Simulation summary

crystal & system & theory & remark & A$_{iso}$(¹¹⁵In) [MHz] & anisotropic ¹¹⁵In hyperfine interaction constant b (A∥ = a + 2b) [MHz] \\
\hline
bixbyite indium oxide & Ti substitutional on In next to a vacancy on the In sublattice, charge -1, spin 1/2, on the In site with 6 O at a mean 2.18 Å and the In site with 6 O at a mean 2.19 Å, about C1 symmetry, nucleus: In with 6 O at 2.13 to 2.23 Å, 4.7 Å from the atom with the most spin & PBEsol on HSE06 geometries & this charge is never the stable one; the isotropic part lacks core polarization & -26.7 & 1.15 \\